Calculated properties

rhombohedral MgS (R3m) by r2SCAN with spin–orbit coupling -> valence-band spin-splitting energy 0.00 meV, CB spin splitting 0.00 meV